Y3Pt2AuIn3 in P-62m
functional: r²SCAN
frequency of the lowest Γ-point optical mode (negative values denote imaginary frequencies): 71.13 cm^-1

Hf2S4Se6Sn3 in P3m1
functional: PET-OMat-S+D3(BJ) (machine-learned potential)
frequency of the lowest Γ-point optical mode (negative values denote imaginary frequencies): 10.14 cm^-1

Cd2HgSnTe4 in P1
functional: PET-OMat-S (machine-learned potential)
frequency of the lowest Γ-point optical mode (negative values denote imaginary frequencies): 25.38 cm^-1

Co3Zn4 in R-3m
functional: GGA-PBEsol
frequency of the lowest Γ-point optical mode (negative values denote imaginary frequencies): 84.61 cm^-1